DFT results

Task: estimate the GGA-PBE result for BaZnB2O5 (C2).
Answer: density ρ 4.09 g/cm3, energy above the convex hull of competing phases 9 meV/atom and crystal binding energy relative to isolated atoms 5.87 eV per atom